Calculated properties

Within DFT (LDA), monoclinic Bi<sub>2</sub>BaS<sub>3</sub>O<sub>3</sub> (Cm) (remark: doubtful: the cell and its end members may not have kept one structure) is found to have an energy of mixing from BaBi2O6 and BaBi2S6 in the P-31m structure of -39.11 meV/atom.